Simulation summary

tetragonal Ni₄PtRu₂Mn (space group P4/mmm) (on the lattice of MnFe2PtNi4) was studied in DFT-r2SCAN, where its total magnetic moment per atom equals 1.18 μB per atom.
Ca4SnGeSe6 (space group C2/m) was studied in DFT-PBEsol, where its enthalpy of formation equals -1.45 eV per atom.